First-principles data

compound  space group  functional  remark  EO coefficient r43 [pm/V]  EO coefficient r41 [pm/V]
As2O3  P21  r2SCAN and r2SCAN+rVV10  signs depend on the cell's orientation  -0.01  0.00